Calculated properties

Within r²SCAN, Co on Pb's site in PbZrO3 in Pbam (on the 4g site with 4 O neighbours at a mean 2.50 Å) is found to have a Bader charge of the Co atom (defect charge -3) of 0.11 e.
Co_Zr in HfZrO4 (HZO) in No. 2 (alloy with an ordered atomic arrangement) was studied in r²SCAN, where its Bader charge of the Co atom (defect charge +1) equals 1.75 e, its Bader charge of the Co atom (defect charge -1) equals 1.68 e, its Bader charge of the Co atom (defect charge -2) equals 1.40 e and its Bader charge of the Co atom (defect charge -3) equals 0.97 e.
Co_i in luzonite Ga3AlAs4 in No. 215 (alloy with an ordered atomic arrangement) was studied in r²SCAN, where its Bader charge of the Co atom (defect charge +1) equals 0.35 e, its Bader charge of the Co atom (defect charge 0) equals 0.15 e and its Bader charge of the Co atom (defect charge -1) equals -0.22 e.